Computed values

| compound | space group | method | volume [Å³/atom] |
|---|---|---|---|
| zirconium chromium silicide (Zr₆CrSi₂) | P6̄2m, hexagonal | DFT-r2SCAN | 19.9 |
| Na3ReO4(OH)2 | P21/m | DFT-r2SCAN | 11.5 |